When Sc4P2SeS in C2/c is calculated with SG4 (remark: doubtful: it includes the strain energy of another functional's geometry), the energy of mixing from Sc2PSe and Sc2PS in the Pmmn structure is 2.871 meV/atom.
We ran r2SCAN+rVV10 on Sc8P4SeS3 in Fmm2 (remark: doubtful: it includes the strain energy of another functional's geometry) and found that its energy of mixing from Sc2PSe and Sc2PS in the Pmmn structure is 3.311 meV/atom.